Simulation summary

With r²SCAN, we obtain for Hf2V3Ni (space group R-3m) an average net Bader charge per Hf atom of 1.12 e, an average net Bader charge per V atom of -0.20 e and an average net Bader charge per Ni atom of -1.65 e.
With r²SCAN, we obtain for Ti2Pt2SnSi (space group Pm) a cell volume per atom of 18.3 Å³ per atom.
Calculations on YbFePoO6 (space group P-31c) with r²SCAN+U yield an electric field gradient (EFG) V_zz at iron nuclei of 1.88 ×10²¹ V/m², a (V_xx − V_yy)/V_zz at the Fe site of 0.02, an electric field gradient (EFG) V_zz at polonium nuclei of 7.16 ×10²¹ V/m², a (V_xx − V_yy)/V_zz at the Po site of 0.03, an electric field gradient (EFG) V_zz at oxygen nuclei of 10.7 ×10²¹ V/m² and a (V_xx − V_yy)/V_zz at the O site of 0.64.
Calculations on Mg3Pd3Ga (space group R-3m) with r²SCAN yield an average net Bader charge per Mg atom of 1.55 e, an average net Bader charge per Pd atom of -1.59 e and an average net Bader charge per Ga atom of 0.12 e.
Calculations on Na2CeAs2 (space group P-3m1) with r²SCAN+rVV10 shifted to the HSE06 gap yield an ordinary-ray index of refraction at a wavelength of 589 nm of 4.12 and a real part of the refractive index for E ∥ c at 589 nm of 3.43.
With r²SCAN, we obtain for NbAsO4 (space group P-1) an elastic constant C11 of 115 GPa, an elastic constant C12 of 25.7 GPa, an elastic constant C13 of 29.7 GPa, an elastic constant C22 of 129 GPa, an elastic constant C23 of 2.0 GPa and an elastic constant C33 of 68.2 GPa.
Calculations on KAu3SeS (space group P3m1) with r²SCAN+rVV10 yield an electric field gradient (EFG) V_zz at potassium nuclei of 0.76 ×10²¹ V/m², a (V_xx − V_yy)/V_zz at the K site of 0.00, a magnitude of C_Q(K) of 1.10 MHz, a highest nuclear quadrupole resonance frequency of potassium of 0.551 MHz, an electric field gradient (EFG) V_zz at selenium nuclei of 11.5 ×10²¹ V/m² and a (V_xx − V_yy)/V_zz at the Se site of 0.00.
Calculations on Y5Bi4Te (space group I4/m) with r²SCAN+rVV10 yield a bulk modulus B of 62 GPa.